Computed values

reaction CH3C(CH3)N* + O* → CH3C(CH2)N* + OH* on the Mo(321) surface by optB88-vdW//rev-vdW-DF2 (remark: not checked against measurements) => ΔE of reaction with adsorbates at infinite separation 0.10 eV
F-terminated amorphous HfO2 (6.7 F nm⁻²), reaction F* + RuO4 → RuO4F* (bound by one of its O in the place of that F), 1.19 nm² cell by r2SCAN+rVV10 (remark: not checked against measurements; one patch of a glass that a learned potential made; the slab has a lower form) => ΔE, separated reactants → adsorbed products 0.30 eV